DFT results

Sr2MnAu3Sb4 (P-4m2) was studied in r2SCAN+rVV10, where its modulus of the Mn atomic spin moment with SO coupling equals 4.12 μ_B.
Ta2Ni3Si (P63/mmc) was studied in DFT (r2SCAN), where its modulus of the Ta atomic spin moment with SO coupling equals 0.44 μ_B, its modulus of the Ni atomic spin moment with SO coupling equals 0.56 μ_B and its net μ_spin (SOC) equals 2.83 μB per formula unit.
AcMgOsO6 (P312) was studied in DFT (r2SCAN), where its modulus of the Os atomic spin moment with SO coupling equals 0.38 μ_B.
Within DFT (r2SCAN), RhPd2Pt (P4/mmm) is found to have a modulus of the Rh atomic spin moment with SO coupling of 1.21 μ_B, a modulus of the Pd atomic spin moment with SO coupling of 0.41 μ_B, a modulus of the Pt atomic spin moment with SO coupling of 0.23 μ_B and a net μ_spin (SOC) of 2.18 μB per formula unit.
Within DFT (r2SCAN), Bi2AmO4I (P4/mmm) is found to have a modulus of the Am atomic spin moment with SO coupling of 5.33 μ_B.
Tl2CoGeO6 (R3) was studied in r2SCAN+U, where its modulus of the Co atomic spin moment with SO coupling equals 2.61 μ_B.
UCm3O7 (Cmcm) was studied in r2SCAN+U, where its modulus of the U atomic spin moment with SO coupling equals 0.81 μ_B.
Within DFT (r2SCAN), YbAgSi (P-62m) is found to have a modulus of the Yb atomic spin moment with SO coupling of 0.25 μ_B and a net μ_spin (SOC) of 0.30 μB per formula unit.
Na2Ca3PuO6 (C2/m) was studied in r2SCAN+U, where its modulus of the Pu atomic spin moment with SO coupling equals 3.41 μ_B.
Within r2SCAN+rVV10, Sr2PaSe4 (Pbam) is found to have a modulus of the Pa atomic spin moment with SO coupling of 0.90 μ_B.
Within DFT (r2SCAN), Zn2Pt2O7 (Fd-3m) is found to have a modulus of the Pt atomic spin moment with SO coupling of 0.15 μ_B and a net μ_spin (SOC) of 1.13 μB per formula unit.
Within DFT (r2SCAN), CoIr8 (I4/mmm) is found to have a modulus of the Co atomic spin moment with SO coupling of 1.88 μ_B.
Rb2La2PaSe6 (C2/m) was studied in r2SCAN+rVV10, where its modulus of the Pa atomic spin moment with SO coupling equals 0.88 μ_B and its net μ_spin (SOC) equals 0.93 μB per formula unit.
NaPu3S4 (Cmmm) was studied in DFT (r2SCAN), where its modulus of the Pu atomic spin moment with SO coupling equals 4.83 μ_B and its net μ_spin (SOC) equals 16.38 μB per formula unit.
Na3Pb2NpS6 (C2/m) was studied in DFT (r2SCAN), where its modulus of the Np atomic spin moment with SO coupling equals 2.22 μ_B.
Within r2SCAN+rVV10, Nb2PtSe6 (C2/m) is found to have a modulus of the Nb atomic spin moment with SO coupling of 0.25 μ_B.
Within r2SCAN+U, Ba4PuRu3O12 (R-3m) is found to have a modulus of the Pu atomic spin moment with SO coupling of 3.24 μ_B and a net μ_spin (SOC) of 0.16 μB per formula unit.
Within r2SCAN+rVV10, KNpSn2Cl8 (P-1) is found to have a modulus of the Np atomic spin moment with SO coupling of 3.56 μ_B and a net μ_spin (SOC) of 3.88 μB per formula unit.
Pb2NiPuO8 (Cmmm) was studied in r2SCAN+U, where its modulus of the Ni atomic spin moment with SO coupling equals 1.70 μ_B and its modulus of the Pu atomic spin moment with SO coupling equals 1.85 μ_B.
NiMnTeO6 (P42nm) was studied in r2SCAN+U, where its modulus of the Ni atomic spin moment with SO coupling equals 1.66 μ_B, its modulus of the Mn atomic spin moment with SO coupling equals 2.75 μ_B and its net μ_spin (SOC) equals 5.00 μB per formula unit.
Within r2SCAN+U, TlCaPuBr6 (P-31c) is found to have a modulus of the Pu atomic spin moment with SO coupling of 4.65 μ_B and a net μ_spin (SOC) of 4.86 μB per formula unit.
CoIr5Ga4 (P4/mmm) was studied in DFT (r2SCAN), where its modulus of the Co atomic spin moment with SO coupling equals 2.15 μ_B and its net μ_spin (SOC) equals 2.72 μB per formula unit.
Within DFT (r2SCAN), Ra2AmReO6 (Fm-3m) is found to have a modulus of the Am atomic spin moment with SO coupling of 5.05 μ_B and a modulus of the Re atomic spin moment with SO coupling of 0.88 μ_B.
Within r2SCAN+U, Li5WO5 (C2/m) is found to have a modulus of the W atomic spin moment with SO coupling of 0.39 μ_B.
TaV2Ga (P4/mmm) was studied in DFT (r2SCAN), where its modulus of the V atomic spin moment with SO coupling equals 1.79 μ_B.
Ba2EuNpO6 (P-1) was studied in r2SCAN+U, where its modulus of the Eu atomic spin moment with SO coupling equals 6.23 μ_B and its net μ_spin (SOC) equals 0.43 μB per formula unit.
Na2Pd2USe4 (C2/m) was studied in DFT (r2SCAN), where its modulus of the U atomic spin moment with SO coupling equals 1.41 μ_B.
VPd6Sn (P4/mmm) was studied in DFT (r2SCAN), where its modulus of the V atomic spin moment with SO coupling equals 1.74 μ_B.
K3Y3PuS8 (R-3m) was studied in r2SCAN+rVV10, where its modulus of the Pu atomic spin moment with SO coupling equals 3.79 μ_B and its net μ_spin (SOC) equals 3.85 μB per formula unit.
V2Pd9Bi (P4/mmm) was studied in DFT (r2SCAN), where its modulus of the V atomic spin moment with SO coupling equals 1.94 μ_B.
Within DFT (r2SCAN), Rh2Sn (Pnma) is found to have a modulus of the Rh atomic spin moment with SO coupling of 0.18 μ_B and a net μ_spin (SOC) of 0.32 μB per formula unit.
Within DFT (r2SCAN), FePd14Au (Amm2) is found to have a modulus of the Fe atomic spin moment with SO coupling of 3.60 μ_B and a net μ_spin (SOC) of 7.89 μB per formula unit.